{"compound": "F-terminated α-quartz SiO2(0001) (9.7 F/nm²)", "system": "etch step (*O)2SiF2 + CH3F(g) → (*O)SiF3 + *OCH3 (CH3F breaking the Si-O back bond), 1.44 nm² surface cell", "method": "r2SCAN+rVV10", "change in the cell's outward dipole (at the transition state, from the surface before the step) [e Å]": 0.44, "change in the cell's outward dipole (with the products adsorbed, from the surface before the step) [e Å]": 0.15}
{"compound": "bare (10-10) surface of β-Si3N4", "system": "etch step CH3Cl(g) → CH3 (on 1 N) + Cl (on 1 Si), with the surface's N-Si parted (CH3Cl breaking its C-Cl bond), 1.32 nm² surface cell", "method": "r2SCAN+rVV10", "change in the cell's outward dipole (with the products adsorbed, from the surface before the step) [e Å]": 0.20}
{"compound": "hydrogen-terminated silicon (111) with one Si-H bond per top-layer atom", "system": "etch step (*Si)GeHF2 + HF(g) → *SiH + GeHF3(g) (HF breaking the last Ge-Si back bond), 1.15 nm² surface cell", "method": "r2SCAN+rVV10", "change in the cell's outward dipole (at the transition state, from the surface before the step) [e Å]": 0.04, "Hirshfeld charge of the reacting Si atom (at the transition state) [e]": 0.03, "Hirshfeld charge of the reacting Ge atom (at the transition state) [e]": 0.51, "Hirshfeld charge of the reacting F atom (at the transition state) [e]": -0.21, "Hirshfeld charge of the reacting H atom (at the transition state) [e]": 0.02, "change in the cell's outward dipole (after the step, with any gaseous product gone, from the surface before the step) [e Å]": 0.28}